| Compound | Symmetry | Case | Method | Remark | Result |
|---|---|---|---|---|---|
| BaPtSnZn₂ | I4mm | - | DFT (r2SCAN) | - | out-of-plane (c-axis) ρλ product 24.17 10⁻¹⁶ Ω m² |
| AuCaGe₂Pt | I-4m2 | - | DFT (r2SCAN) | - | out-of-plane (c-axis) ρλ product 12.70 10⁻¹⁶ Ω m² |
| CoV₂ | I4/mcm | - | DFT (r2SCAN) | - | out-of-plane (c-axis) ρλ product 10.46 10⁻¹⁶ Ω m² |
| Au₃In₂Mg | P-3m1 | - | DFT (r2SCAN) | - | out-of-plane (c-axis) ρλ product 9.243 10⁻¹⁶ Ω m² |
| CHf₃N₂ | I4/mmm | - | DFT (r2SCAN) | - | out-of-plane (c-axis) ρλ product 19.18 10⁻¹⁶ Ω m² |
| AuCuSn | P4/nmm | - | DFT (r2SCAN) | - | out-of-plane (c-axis) ρλ product 10.36 10⁻¹⁶ Ω m² |
| PdNiSi | P4/nmm | on the lattice of PdNiGe | DFT (r2SCAN) | - | out-of-plane (c-axis) ρλ product 31.63 10⁻¹⁶ Ω m² |
| LaTi₂Zn | P4/mmm | - | DFT (PBEsol) | - | out-of-plane (c-axis) ρλ product 24.28 10⁻¹⁶ Ω m²; Poisson's ratio (Hill) 0.320; polycrystalline longitudinal sound velocity 4.106 km s⁻¹; transverse sound velocity v_t of the polycrystalline aggregate 2.111 km s⁻¹; Debye characteristic temperature from elastic data 262.6 K |
| AlLi₂Zn₃ | R-3m | - | DFT (r2SCAN) | - | out-of-plane (c-axis) ρλ product 13.58 10⁻¹⁶ Ω m² |
| Cu₃NbTi₂ | P-6m2 | - | DFT (PBEsol) | - | out-of-plane (c-axis) ρλ product 8.422 10⁻¹⁶ Ω m² |
| AlB2-type scandium diboride | P6/mmm | - | DFT (PBEsol) | - | out-of-plane (c-axis) ρλ product 10.95 10⁻¹⁶ Ω m² |
| Al₂Cu₃Zn | P4/mmm | - | DFT (r2SCAN) | - | out-of-plane (c-axis) ρλ product 13.74 10⁻¹⁶ Ω m² |
| HfNbO₄ | I-4m2 | at 8 GPa | DFT (PBEsol) | - | out-of-plane (c-axis) ρλ product 39.45 10⁻¹⁶ Ω m² |
| Pd₃PtSr₂ | R-3m | - | DFT (r2SCAN) | - | out-of-plane (c-axis) ρλ product 16.53 10⁻¹⁶ Ω m² |
| LuPd2Ge2 | I4/mmm | - | DFT (r2SCAN) | - | out-of-plane (c-axis) ρλ product 7.583 10⁻¹⁶ Ω m² |
| SrMg2Ag3 | P6/mmm | - | DFT (PBEsol) | - | out-of-plane (c-axis) ρλ product 7.955 10⁻¹⁶ Ω m² |
| CuIr₂Ta | P4/mmm | on the lattice of TaCo2Cu | DFT (r2SCAN) | - | out-of-plane (c-axis) ρλ product 26.45 10⁻¹⁶ Ω m² |
| LaCaSi4 | P6/mmm | - | DFT (r2SCAN) | - | out-of-plane (c-axis) ρλ product 28.86 10⁻¹⁶ Ω m² |
| InMg₂PtSr | I4mm | - | DFT (PBEsol) | - | out-of-plane (c-axis) ρλ product 11.81 10⁻¹⁶ Ω m² |
| AuCu₂In | P4/mmm | - | DFT (r2SCAN) | - | out-of-plane (c-axis) ρλ product 8.303 10⁻¹⁶ Ω m² |
| SrAgSn | P63/mmc | on the lattice of BaAgSn | DFT (PBEsol) | - | out-of-plane (c-axis) ρλ product 18.74 10⁻¹⁶ Ω m² |
| CaGa₂Si₂ | P-3m1 | - | DFT (r2SCAN) | doubtful: two programs disagree under PBEsol | out-of-plane (c-axis) ρλ product 52.19 10⁻¹⁶ Ω m² |
| AlAu | P-6m2 | 3 + 3 superlattice | DFT (r2SCAN) | - | out-of-plane (c-axis) ρλ product 12.83 10⁻¹⁶ Ω m² |
| Au₂Cu₂SbSn | R3m | - | DFT (r2SCAN) | - | out-of-plane (c-axis) ρλ product 20.04 10⁻¹⁶ Ω m² |